Task: estimate the DFT-r2SCAN result for Ni3CuCo6Ru6 (Fmm2, no. 42) (remark: doubtful).
Answer: highest zone-centre vibration of the computed cell 280.5 cm⁻¹ and energy of mixing from Ru3Co3Cu2 and Ru3Co3Ni2 in the Pmm2 structure -0.248 meV/atom

Q: What does EAM (force field) give for Zr2Ti3Al3 (F222)?
A: The highest zone-centre vibration of the computed cell is 260.2 cm⁻¹ and the energy of mixing from Ti5Al3 and Zr5Al3 in the Fmmm structure is -31.10 meV/atom.

Q: What does PET-OMAD-S (machine-learned potential) give for Au3AgCa2Si2S8 (P2, no. 3)?
A: The highest zone-centre vibration of the computed cell is 511.2 cm⁻¹.

Q: What does GFN1-xTB (tight binding) give for zinc-blende CuCl?
A: The highest zone-centre vibration of the computed cell is 248.8 cm⁻¹.

Task: estimate the EAM (force field) result for Ta10MoWCo8 (I4/mmm).
Answer: highest zone-centre vibration of the computed cell 230.1 cm⁻¹ and energy of mixing from Ta5MoCo4 and Ta5WCo4 in the P4/mmm structure 0.056 meV/atom

Task: estimate the PET-OMat-S (machine-learned potential) result for Zr2Au3AgK4S8 (C2, no. 5).
Answer: highest zone-centre vibration of the computed cell 367.5 cm⁻¹

Task: estimate the PET-OMAD-S (machine-learned potential) result for Ag6Zn5Li3 (Amm2, no. 38).
Answer: highest zone-centre vibration of the computed cell 403.6 cm⁻¹ and energy of mixing from Li4Ag3 and Zn4Ag3 in the I4/mmm structure -44.64 meV/atom

Q: What does DFT (LDA) give for KNaMnH6 (F-43m)?
A: The highest zone-centre vibration of the computed cell is 1742 cm⁻¹ and the largest spin moment on one atom is 2.942 μB.

Q: What does DFT-PBEsol give for TiZr2HfO8 (Imm2, no. 44)?
A: The highest zone-centre vibration of the computed cell is 787.1 cm⁻¹ and the energy of mixing from Hf3TiO8 and Zr3TiO8 in the Immm structure is -0.423 meV/atom.

Task: estimate the DFT-PBEsol result for RuIrSr4O8 (Cmmm, no. 65) (remark: doubtful).
Answer: highest zone-centre vibration of the computed cell 817.0 cm⁻¹

Q: What does PET-MAD-S 1.6+D3(BJ) (machine-learned potential) give for K2SBr3Cl3 (Fmm2, no. 42)?
A: The highest zone-centre vibration of the computed cell is 348.7 cm⁻¹ and the energy of mixing from K2SCl6 and K2SBr6 in the Fm-3m structure is 5.522 meV/atom.

Q: What does DFT-PBEsol give for ScCaRaSbO6 (F-43m, no. 216)?
A: The highest zone-centre vibration of the computed cell is 773.9 cm⁻¹.

Q: What does PET-MAD-S 1.6 (machine-learned potential) give for Hf2MoWO10 (Pm)?
A: The highest zone-centre vibration of the computed cell is 1006 cm⁻¹ and the energy of mixing from HfWO5 and HfMoO5 in the Pm structure is 2.156 meV/atom.

Task: estimate the DFT-PBEsol result for NiBe6O8 (Fm-3m, no. 225).
Answer: highest zone-centre vibration of the computed cell 916.2 cm⁻¹, Poisson's ratio (Hill average) 0.242, longitudinal speed of sound in a polycrystal 9.975 km/s, transverse speed of sound in a polycrystal 5.816 km/s and elastic Debye temperature 1023 K

Task: estimate the PET-MAD-S 1.6 (machine-learned potential) result for Pb3Sn (I-42d, no. 122).
Answer: highest zone-centre vibration of the computed cell 109.4 cm⁻¹

Q: What does MACE-MPA-0 (machine-learned potential) give for Zn4Au8Fe3Mn (Pm-3m, no. 221)?
A: The highest zone-centre vibration of the computed cell is 178.5 cm⁻¹ and the energy of mixing from MnAu2Zn and FeAu2Zn in the Fm-3m structure is -7.334 meV/atom.

Q: What does DFT-PBEsol give for Zn2Hg2S2TeSe (Cm, no. 8)?
A: The highest zone-centre vibration of the computed cell is 269.0 cm⁻¹ and the energy of mixing from HgZnSSe and HgZnSTe in the Cm structure is 5.655 meV/atom.

Q: What does MACE-MPA-0 (machine-learned potential) give for ordered Hf0.25Zr0.75O2 (P422, no. 89)?
A: The highest zone-centre vibration of the computed cell is 672.1 cm⁻¹.

Q: What does PET-MAD-S 1.6+D3(BJ) (machine-learned potential) give for SbAsSe4 (Cm, no. 8)?
A: The highest zone-centre vibration of the computed cell is 266.5 cm⁻¹ and the energy of mixing from AsSe2 and SbSe2 in the C2/m structure is 6.318 meV/atom.

Q: What does MACE-MPA-0 (machine-learned potential) give for Ni4RhCoSi6 (I4/mmm, no. 139)?
A: The highest zone-centre vibration of the computed cell is 324.3 cm⁻¹.

Q: What does SevenNet-0 (machine-learned potential) give for PbAgCs2Br3Cl3 (Fmm2, no. 42)?
A: The highest zone-centre vibration of the computed cell is 162.4 cm⁻¹.

Q: What does PET-MAD-S 1.6+D3(BJ) (machine-learned potential) give for V4GaIn3O16 (C2, no. 5)?
A: The highest zone-centre vibration of the computed cell is 831.0 cm⁻¹ and the energy of mixing from InVO4 and GaVO4 in the P2/c structure is 11.16 meV/atom.

Q: What does MACE-MPA-0 (machine-learned potential) give for RbTl4AgO2S (P4/mmm)?
A: The highest zone-centre vibration of the computed cell is 487.1 cm⁻¹.

Q: What does MACE-MPA-0 (machine-learned potential) give for Ga2Al4Sr (Pmm2, no. 25)?
A: The highest zone-centre vibration of the computed cell is 338.1 cm⁻¹.

Q: What does DFT-PBEsol give for K2Au4AsPSe8 (P222)?
A: The highest zone-centre vibration of the computed cell is 409.8 cm⁻¹, the median energy of the optical transitions is 3.671 eV and the energy of mixing from KAu2PSe4 and KAu2AsSe4 in the I222 structure is 0.115 meV/atom.

Q: What does SevenNet-l3i5 (machine-learned potential) give for KNaTlPO4 (I-4)?
A: The highest zone-centre vibration of the computed cell is 932.3 cm⁻¹.

Task: estimate the PET-OMAD-S (machine-learned potential) result for InPd6Sb (I4/mmm, no. 139).
Answer: highest zone-centre vibration of the computed cell 189.6 cm⁻¹

Task: estimate the SevenNet-0 (machine-learned potential) result for Pd3Te3Se (Cm, no. 8) (remark: doubtful: it relaxed to a cell whose proportions differ from the given one's by over 8%).
Answer: highest zone-centre vibration of the computed cell 142.7 cm⁻¹ and energy of mixing from Pd3Te4 and Pd3Se4 in the C2/m structure -7.242 meV/atom

Task: estimate the DFT-PBEsol result for AgYTeS (Cmm2, no. 35).
Answer: highest zone-centre vibration of the computed cell 300.3 cm⁻¹ and energy of mixing from YAgS2 and YAgTe2 in the P-421m structure 28.41 meV/atom

Q: What does SevenNet-0+D3(BJ) (machine-learned potential) give for As2OSeS (C2/m, no. 12)?
A: The highest zone-centre vibration of the computed cell is 610.8 cm⁻¹.

Q: What does SevenNet-0 (machine-learned potential) give for Sn2Pt3CoU4 (Amm2, no. 38)?
A: The highest zone-centre vibration of the computed cell is 156.3 cm⁻¹.

Task: estimate the PET-OMat-S (machine-learned potential) result for Sn3Ge5S2Se4Te2 (I4mm, no. 107).
Answer: highest zone-centre vibration of the computed cell 257.5 cm⁻¹